Calculated properties

## C11H16O6 (P2_1)
r2SCAN+rVV10 results
average QTAIM charge of C: 0.45 e
average QTAIM charge of H: 0.14 e
average QTAIM charge of O: -1.19 e

## cobalt nickel arsenide CoNiAs (P4/nmm)
r2SCAN meta-GGA results
average QTAIM charge of Co: 0.36 e
average QTAIM charge of Ni: 0.05 e
average QTAIM charge of As: -0.41 e

## lanthanum nickel fluoride LaNiF5 (C2/c)
r2SCAN+U results
average QTAIM charge of La: 2.39 e
average QTAIM charge of Ni: 1.52 e
average QTAIM charge of F: -0.78 e

## scandium cobalt carbide ScCoC (C2/m)
r2SCAN meta-GGA results
average QTAIM charge of Sc: 1.59 e
average QTAIM charge of Co: -0.10 e
average QTAIM charge of C: -1.50 e

## Cs2USeBr5 (I4mm)
r2SCAN+U results
average QTAIM charge of Cs: 0.87 e
average QTAIM charge of U: 2.18 e
average QTAIM charge of Se: -0.80 e
average QTAIM charge of Br: -0.62 e

## (NH4)2C2O4·H2O (P21212)
r2SCAN+rVV10 results
average QTAIM charge of C: 1.73 e
average QTAIM charge of H: 0.54 e
average QTAIM charge of O: -1.27 e
average QTAIM charge of N: -1.24 e

## Ti4Au2Ga5 (P2/m)
r2SCAN meta-GGA results
average QTAIM charge of Ti: 1.18 e
average QTAIM charge of Au: -1.14 e
average QTAIM charge of Ga: -0.49 e

## Sc2WCo5B2 (P4/mbm)
r2SCAN meta-GGA results
average QTAIM charge of Sc: 1.56 e
average QTAIM charge of W: 0.30 e
average QTAIM charge of Co: -0.46 e
average QTAIM charge of B: -0.57 e

## Sc-Mg-Pd compound ScMg3Pd12 (P4/mmm)
r2SCAN meta-GGA results
average QTAIM charge of Sc: 1.67 e
average QTAIM charge of Mg: 1.62 e
average QTAIM charge of Pd: -0.54 e

## Sc8O3N5 (R-3m)
r2SCAN meta-GGA results
average QTAIM charge of Sc: 1.80 e
average QTAIM charge of O: -1.53 e
average QTAIM charge of N: -1.96 e

## Mn-Cu-Al compound MnCuAl2 (P4/mmm)
r2SCAN meta-GGA results
average QTAIM charge of Mn: -0.54 e
average QTAIM charge of Cu: -1.38 e
average QTAIM charge of Al: 0.96 e

## HfSeS (C2/m)
r2SCAN+rVV10 results
average QTAIM charge of Hf: 2.17 e
average QTAIM charge of Se: -1.02 e
average QTAIM charge of S: -1.14 e

## Bi3Se4 (Cmmm)
r2SCAN+rVV10 results
average QTAIM charge of Bi: 1.00 e
average QTAIM charge of Se: -0.75 e

## Tm-Au-In compound TmAuIn (P-62m)
r2SCAN meta-GGA results
average QTAIM charge of Tm: 1.66 e
average QTAIM charge of Au: -1.68 e
average QTAIM charge of In: 0.01 e

## V-Mo-Cr compound V4Mo3Cr (P4/mmm)
r2SCAN meta-GGA results
average QTAIM charge of V: 0.59 e
average QTAIM charge of Mo: -0.67 e
average QTAIM charge of Cr: -0.35 e

## Si2Se3S (Cm)
r2SCAN+rVV10 results
average QTAIM charge of Si: 2.37 e
average QTAIM charge of Se: -1.13 e
average QTAIM charge of S: -1.35 e

## Ba12As5N2 (C2/m)
r2SCAN+rVV10 results
average QTAIM charge of Ba: 1.14 e
average QTAIM charge of As: -1.95 e
average QTAIM charge of N: -1.86 e

## Hf4V2C3S3 (C2/c)
r2SCAN meta-GGA results
average QTAIM charge of Hf: 1.91 e
average QTAIM charge of V: 1.36 e
average QTAIM charge of C: -2.12 e
average QTAIM charge of S: -1.34 e

## C10H9I3N2 (P-1)
r2SCAN+rVV10 results
average QTAIM charge of C: 0.20 e
average QTAIM charge of H: 0.16 e
average QTAIM charge of N: -1.37 e
average QTAIM charge of I: -0.25 e

## strontium silver gold nitride Sr4AgAuN (Cmcm)
r2SCAN meta-GGA results
average QTAIM charge of Sr: 1.33 e
average QTAIM charge of Ag: -1.60 e
average QTAIM charge of Au: -1.70 e
average QTAIM charge of N: -2.00 e

## NiIr4Ga5 (P4/mmm)
r2SCAN meta-GGA results
average QTAIM charge of Ni: -0.29 e
average QTAIM charge of Ir: -0.90 e
average QTAIM charge of Ga: 0.78 e

## PdAu5Bi4 (I4)
r2SCAN meta-GGA results
average QTAIM charge of Pd: -0.22 e
average QTAIM charge of Au: -0.45 e
average QTAIM charge of Bi: 0.61 e

## CaYPdAu (F-43m)
r2SCAN meta-GGA results
average QTAIM charge of Ca: 1.35 e
average QTAIM charge of Y: 1.69 e
average QTAIM charge of Pd: -1.44 e
average QTAIM charge of Au: -1.60 e

## Sc-Zr-In compound Sc3Zr3In (P6_3/m)
r2SCAN meta-GGA results
average QTAIM charge of Sc: 1.12 e
average QTAIM charge of Zr: -0.45 e
average QTAIM charge of In: -1.96 e